Simulation summary

BTO [Amm2], Cl replacing O (Cl$_\text{O}$) (next to 1 Ti), 16.7% Cl doping, +0.5% biaxial strain in the (001) plane by DFT (PBE) -> computed maximum gap around the Fermi energy 1.840 eV, computed gap between the highest occupied and lowest unoccupied levels 0.000 eV [lab value: BaTiO3 (P4mm): band gap 3.3 eV (n-type)]
Au$_3$TaS$_2$Te$_2$ [Cmm2], at a (010) biaxial strain of -0.8%, indices referred to the ordered structure's axes by PBE0 -> computed maximum gap around the Fermi energy 2.416 eV, computed gap between the highest occupied and lowest unoccupied levels 2.416 eV
PbS, sheet by r2SCAN+rVV10 -> computed maximum gap around the Fermi energy 2.082 eV, computed gap between the highest occupied and lowest unoccupied levels 2.082 eV
zinc telluride [I$\bar{4}$m2], (001) biaxial strain, ε$_∥$ = -1% by PBE0 -> computed maximum gap around the Fermi energy 2.820 eV, computed gap between the highest occupied and lowest unoccupied levels 2.820 eV [lab value: unstrained ZnTe (F-43m): band gap 2.26 eV (bulk)]